a shorted capacitor of polar (Pca21) Hf0.5Zr0.5O2 (001) between CoAl(110) electrodes, 8 cation planes thick, ordered alloy, CsCl-type CoAl strained to fit the film, abrupt single-domain model, polarization counted from cubic fluorite, polarized from bottom to top, with one O moved from the film's outermost layer into the electrode at the top interface, one per 79 Å², neutral cell by PBEsol on r2SCAN+rVV10 geometries (remark: not checked against measurements; the electrode is strained by up to 6.9%; an unfinished lab check has two electrodes in the wrong order) -> net energy of relocating that O atom into the electrode 2.67 eV
short-circuited RuO2(100)/Hf0.5Zr0.5O2(001)/RuO2(100) capacitor with a polar Pca2_1 film and O-terminated electrodes, 8 cation planes thick, ordered alloy, rutile RuO2 strained to fit the film, abrupt single-domain model, polarization counted from cubic fluorite, polarized from bottom to top, with one O moved from the film's outermost layer into the electrode at the top interface, one per 79 Å², neutral cell by r2SCAN+rVV10 (remark: not checked against measurements; an energy is sensitive to spin; the moved atom left the layer that it was put in; the defect is spread over several sites; an unfinished lab check has two electrodes in the wrong order; the film became distorted at an interface) -> net energy of relocating that O atom into the electrode 4.29 eV